compound & symmetry & method & result \\
\hline
YNiGe (yttrium nickel germanide) & Pnma & DFT (r2SCAN) & share of the positive part of the expansion at 300 K that modes with a negative Grüneisen parameter cancel, by r2SCAN 0.00 %; mean linear thermal expansion at 300 K in the full quasi-harmonic approximation by r2SCAN 13.4 10⁻⁶/K; thermal stress on silicon for each kelvin (from the expansion by r2SCAN) 2.15 MPa/K \\
FeSiB & C2/m & DFT (r2SCAN) & share of the positive part of the expansion at 300 K that modes with a negative Grüneisen parameter cancel, by r2SCAN 0.00 %; mean linear thermal expansion at 300 K in the full quasi-harmonic approximation by r2SCAN 6.7 10⁻⁶/K; product of Young's modulus and the square of r2SCAN's mean linear expansion at 300 K 16.0 J/(m³ K²) \\
Hg$_{3}$BeS$_{4}$ (mercury beryllium sulfide) & I$\bar{4}$2m & DFT (r2SCAN) & share of the positive part of the expansion at 300 K that modes with a negative Grüneisen parameter cancel, by r2SCAN 20 %; mean linear thermal expansion at 300 K in the full quasi-harmonic approximation by r2SCAN 6.8 10⁻⁶/K; mismatch between 17 × 10⁻⁶/K and the mean linear thermal expansion at 300 K by r2SCAN 10.43 10⁻⁶/K \\
columbite-type MgNb$_{2}$O$_{6}$ & - & DFT (r2SCAN) & share of the positive part of the expansion at 300 K that modes with a negative Grüneisen parameter cancel, by r2SCAN 1 %; mean linear thermal expansion at 300 K in the full quasi-harmonic approximation by r2SCAN 6.4 10⁻⁶/K; thermoelastic relaxation strength at 300 K by r2SCAN 5.73 parts per thousand \\
Sc8C2N3 & C2/m & DFT (r2SCAN) & share of the positive part of the expansion at 300 K that modes with a negative Grüneisen parameter cancel, by r2SCAN 0.00 %; mean linear thermal expansion at 300 K in the full quasi-harmonic approximation by r2SCAN 8.2 10⁻⁶/K; mismatch between 21 × 10⁻⁶/K and the mean linear thermal expansion at 300 K by r2SCAN 13.0 10⁻⁶/K \\
intermetallic Sc$_{2}$InAl$_{2}$ & P4/mbm & DFT (r2SCAN) & share of the positive part of the expansion at 300 K that modes with a negative Grüneisen parameter cancel, by r2SCAN 0.00 %; mean linear thermal expansion at 300 K in the full quasi-harmonic approximation by r2SCAN 15.7 10⁻⁶/K \\
Cr$_{4}$SnS$_{8}$ (chromium tin sulfide) & F$\bar{4}$3m & DFT (r2SCAN) & share of the positive part of the expansion at 300 K that modes with a negative Grüneisen parameter cancel, by r2SCAN 0.00 %; mean linear thermal expansion at 300 K in the full quasi-harmonic approximation by r2SCAN 9.1 10⁻⁶/K \\
Ca$_{3}$SiO$_{5}$ & P6$_{3}$mc & DFT (r2SCAN) & share of the positive part of the expansion at 300 K that modes with a negative Grüneisen parameter cancel, by r2SCAN 2 %; mean linear thermal expansion at 300 K in the full quasi-harmonic approximation by r2SCAN 10.5 10⁻⁶/K; product of Young's modulus and the square of r2SCAN's mean linear expansion at 300 K 14.3 J/(m³ K²) \\
Li$_{4}$Sr$_{3}$Ge$_{2}$N$_{6}$ & C2/m & DFT (r2SCAN) & share of the positive part of the expansion at 300 K that modes with a negative Grüneisen parameter cancel, by r2SCAN 0.00 %; mean linear thermal expansion at 300 K in the full quasi-harmonic approximation by r2SCAN 14.7 10⁻⁶/K; thermoelastic relaxation strength at 300 K by r2SCAN 18.08 parts per thousand \\
intermetallic YCu$_{4}$Zn$_{8}$ & I4/mmm & DFT (r2SCAN) & share of the positive part of the expansion at 300 K that modes with a negative Grüneisen parameter cancel, by r2SCAN 0.00 %; mean linear thermal expansion at 300 K in the full quasi-harmonic approximation by r2SCAN 20.0 10⁻⁶/K; product of Young's modulus and the square of r2SCAN's mean linear expansion at 300 K 34.5 J/(m³ K²) \\
intermetallic Pd$_{3}$Cu$_{13}$ & Amm2 & DFT (r2SCAN) & share of the positive part of the expansion at 300 K that modes with a negative Grüneisen parameter cancel, by r2SCAN 0.00 %; mean linear thermal expansion at 300 K in the full quasi-harmonic approximation by r2SCAN 15.7 10⁻⁶/K \\
HgTi$_{3}$N$_{2}$ (mercury titanium nitride) & P6$_{3}$/mmc & DFT (r2SCAN) & share of the positive part of the expansion at 300 K that modes with a negative Grüneisen parameter cancel, by r2SCAN 0.00 %; mean linear thermal expansion at 300 K in the full quasi-harmonic approximation by r2SCAN 8.3 10⁻⁶/K \\
PrAlO$_{3}$ (praseodymium aluminum oxide) & R$\bar{3}$c & DFT (r2SCAN) & share of the positive part of the expansion at 300 K that modes with a negative Grüneisen parameter cancel, by r2SCAN 0.00 %; mean linear thermal expansion at 300 K in the full quasi-harmonic approximation by r2SCAN 8.4 10⁻⁶/K; mismatch between 5 × 10⁻⁶/K and the mean linear thermal expansion from 300 to 1000 K by r2SCAN 4.72 10⁻⁶/K \\
V$_{2}$GaC (vanadium gallium carbide) & P6$_{3}$/mmc & DFT (r2SCAN) & share of the positive part of the expansion at 300 K that modes with a negative Grüneisen parameter cancel, by r2SCAN 0.00 %; mean linear thermal expansion at 300 K in the full quasi-harmonic approximation by r2SCAN 7.7 10⁻⁶/K \\
Sc$_{3}$S$_{4}$ (scandium sulfide) & I4/mmm & DFT (r2SCAN) & share of the positive part of the expansion at 300 K that modes with a negative Grüneisen parameter cancel, by r2SCAN 0.00 %; mean linear thermal expansion at 300 K in the full quasi-harmonic approximation by r2SCAN 11.5 10⁻⁶/K \\
TiNb2C2 & C2/c & DFT (r2SCAN) & share of the positive part of the expansion at 300 K that modes with a negative Grüneisen parameter cancel, by r2SCAN 2 %; mean linear thermal expansion at 300 K in the full quasi-harmonic approximation by r2SCAN 4.8 10⁻⁶/K \\